With BLYP, we obtain for Ba4Cd3O4S4Zn [Cm] (remark: doubtful: it includes the strain energy of another functional's geometry) a formation energy from the elements of -1.89 eV atom⁻¹.
Calculations on AuCa4Cd3Zn8 [Cm] with DFT-PBEsol yield a formation energy from the elements of -0.28 eV atom⁻¹.
Calculations on Mo3O6W [R3] with DFT-HSE06 (remark: doubtful: it includes the strain energy of another functional's geometry) yield a formation energy from the elements of -1.67 eV atom⁻¹.
Calculations on La3N3Ni2PSb [Cmcm] with DFT-r2SCAN yield a formation energy from the elements of -1.13 eV atom⁻¹.
Calculations on Al3As2P [Cmc21] with DFT-HSE06 yield a formation energy from the elements of -0.66 eV atom⁻¹.
With DFT (LDA), we obtain for BaGa2Ge2 [P-3m1] (remark: doubtful: it includes the strain energy of another functional's geometry) a formation energy from the elements of -0.40 eV atom⁻¹.
Calculations on Sc3AuAl2 [P4/mmm] with DFT-HSE06 (remark: doubtful: it includes the strain energy of another functional's geometry) yield a formation energy from the elements of -0.61 eV atom⁻¹.
When Sr3As2 (phase not stated) is measured, the formation enthalpy is -147.3 kcal/mol (298 K). With PBEsol+D3(BJ), we obtain for Sr3As2 [P-3m1] (remark: doubtful: it includes the strain energy of another functional's geometry) a formation energy from the elements of -1.14 eV atom⁻¹.
Calculations on Y5GaAl4 [P4/mmm] with MACE-MPA-0 (machine-learned potential) yield a formation energy from the elements of -0.46 eV atom⁻¹.
With DFT-HSE06, we obtain for AgCs4Cu3O4 [Fmm2] a formation energy from the elements of -0.92 eV atom⁻¹.
Calculations on Pt3Si4Zr2 [Cmce] with mBEEF (remark: doubtful: it includes the strain energy of another functional's geometry) yield a formation energy from the elements of -0.92 eV atom⁻¹.
Calculations on Cd4ZnS3Se2 [Cm] with DFT-HSE06 yield a formation energy from the elements of -0.79 eV atom⁻¹.
With DFT-HSE06, we obtain for BaGe2IrRu [I-4m2] (remark: doubtful: it includes the strain energy of another functional's geometry) a formation energy from the elements of -0.66 eV atom⁻¹.
With DFT-PBEsol, we obtain for N3Nb2Ti [P-6m2] a formation energy from the elements of -1.42 eV atom⁻¹.
Calculations on LiO6ScSi2 [C2/c] with MACE-MPA-0 (machine-learned potential) yield a formation energy from the elements of -3.08 eV atom⁻¹.
With DFT-r2SCAN, we obtain for C3Mo2Sc2 [C2/m] a formation energy from the elements of -0.58 eV atom⁻¹.